Calculations on N_O defect near the interface between amorphous Al$_2$O$_3$ and the amorphous InGaZn$_4$O$_7$ beneath it (d = 2.3 Å from interface 1 into a-Al$_2$O$_3$, local coordination 4 × Al) with hybrid DFT (HSE06) (remark: one site in one model; a metastable level; includes a wider rearrangement of the stack; not converged with the cell's size; its depth differs with its charge; this method missed its lab check) yield a thermodynamic transition level ε(+3/+2) relative to the valence band maximum of amorphous InGaZn$_4$O$_7$ of 2.28 eV, a trap depth below the conduction band of amorphous InGaZn$_4$O$_7$, +3/+2 transition of 0.19 eV, a thermodynamic transition level ε(+3/+2) relative to the valence band maximum of amorphous Al$_2$O$_3$ of 2.26 eV, a trap depth below the conduction band of amorphous Al$_2$O$_3$, +3/+2 transition of 3.18 eV, a thermodynamic transition level ε(+2/+1) relative to the valence band maximum of amorphous InGaZn$_4$O$_7$ of 1.55 eV and a trap depth below the conduction band of amorphous InGaZn$_4$O$_7$, +2/+1 transition of 0.92 eV. Calculations on C_O defect near the interface between amorphous HfO$_2$ and the amorphous InGaZn$_4$O$_7$ beneath it (3.7 Å from interface 1 on the amorphous InGaZn$_4$O$_7$ side) with DFT (r2SCAN) (remark: one site in one model; one charge is only metastable; includes a wider rearrangement of the stack; an unsure charge correction; the same calculation in HSE06 missed its lab check) yield a thermodynamic transition level ε(+5/+4) relative to the valence band maximum of amorphous InGaZn$_4$O$_7$ of -2.40 eV.